Simulation summary

| Formula | Space group | System | Method | Remark | Result |
|---|---|---|---|---|---|
| trigonal Cd₂MgSeTe₂ | #156 | arsenic atom occupying a tellurium lattice site (next to 4 Cd), on 1 of 8 sublattice sites | r²SCAN | doubtful: the moment doesn't fit the electron count, so bands are partly filled on this k-mesh | total spin moment m_s of the cell 0.554 μB; highest spin moment of any atom 0.104 μB |
| cubic Br₃CdCs | - | gold atom occupying a cadmium lattice site, dopant: Au, 25% | r²SCAN+rVV10 | - | total spin moment m_s of the cell 1 μB; highest spin moment of any atom 0.357 μB |
| tetragonal BLiO₂ | #122 | neutral hydrogen at an interstitial site, calculated in a cell of 32 atoms | r²SCAN | - | total spin moment m_s of the cell 1 μB; highest spin moment of any atom 0.376 μB |
| beta-OPb | #57 | gallium atom occupying a lead lattice site, on 1 of 16 sublattice sites | rVV10 | - | total spin moment m_s of the cell 1 μB |
| monoclinic AlAsGa₂Sb₂ | #8 | neutral vacancy on the gallium sublattice (site 3 of 4), calculated in a cell of 36 atoms | r²SCAN | doubtful | total spin moment m_s of the cell 0.250 μB; highest spin moment of any atom 0.042 μB |
| Sn3Si3N8 | P-6 | In substituting for Si, 1 in 6 | r²SCAN | doubtful | total spin moment m_s of the cell 1 μB |
| Li2SbNbO6 | R3 | neutral Nb vacancy, 40-atom cell | PBE | - | total spin moment m_s of the cell 5 μB; highest spin moment of any atom 0.649 μB |
| monoclinic AgF₈FeRb₄ | #12 | neutral silver antisite on the rubidium site (site 2 of 2), calculated in a cell of 28 atoms | PBEsol | not the ground state; doubtful: the moment doesn't fit the electron count, so bands are partly filled on this k-mesh | total spin moment m_s of the cell 9.617 μB; highest spin moment of any atom 3.767 μB |